Computed values

According to HSE06 hybrid DFT, orthorhombic intermetallic W₃Mo₆Mn₂Cr in Imm2, orthorhombic has a volume of 14.4 Å^3/atom. According to HSE06 hybrid DFT, monoclinic Rb₂TiCl₂I₄ in C2/m, monoclinic (remark: doubtful) has a CBM effective mass of 2.02 m0. At the rVV10 level, 1T-vanadium ditelluride in P3̄m1, trigonal ([11̄00], [112̄0] shear strain component = +6.75%) shows a lowest q = 0 optical phonon frequency ν_opt (minus sign if imaginary) of 95.75 1/cm. According to r2SCAN+rVV10, monoclinic Co₃NiF₄Br₄ in Cm, monoclinic has a total magnetic moment per atom of 0.92 μB/atom. At the SevenNet-0 (machine-learned potential) level, monoclinic Cu₂Ga₂SO₃ in Cm, monoclinic shows a lowest q = 0 optical phonon frequency ν_opt (minus sign if imaginary) of 73.28 1/cm. At the DFT (PBEsol) level, monoclinic Hg₂CdSTe₂ in Cm, monoclinic (remark: doubtful) shows an average lattice thermal conductivity at 300 K of 1.059 W m⁻¹ K⁻¹ and an orientation-averaged phonon thermal conductivity at 300 K for isotopically pure material of 1.062 W m⁻¹ K⁻¹. According to DFT (PBEsol), tetragonal intermetallic Nb₃Pd₂ in I4/mmm, tetragonal has a ΔH_f of -0.28 eV/atom. According to mBEEF, tetragonal YMnSi (yttrium manganese silicide) in P4/nmm, tetragonal has a near-Fermi-level density of states (DOS, window half-width ≈ 0.2 eV) of 0.462 states/eV per atom, a spin polarisation in the vicinity of the Fermi level of -70.93 % and a maximum spin magnetic moment on a single atom of 2.553 μ_B. According to WC, monoclinic intermetallic SrLaAu₂Sn₂ in C2/m, monoclinic has a near-Fermi-level density of states (DOS, window half-width ≈ 0.4 eV) of 0.475 states/eV per atom. According to MACE-MPA-0 (machine-learned potential), tetragonal intermetallic V₄FeCo₅Al₂ in I4/mmm, tetragonal (remark: doubtful: it relaxed to a cell whose proportions differ from the given one's by over 8%) has a volume of 11.7 Å^3/atom. According to DFT (PBEsol), Pb5GeSn4 in I-4m2 (at 4 GPa) has a volume of 33.6 Å^3/atom. According to r2SCAN meta-GGA, rhombohedral Ba₄N₂HCl in R3̄m, rhombohedral (with the lattice vectors of Sr₄N₂HCl) (remark: doubtful) has a mean high-frequency relative permittivity of 6.032 and a static refractive index n(0) averaged over directions of 2.456.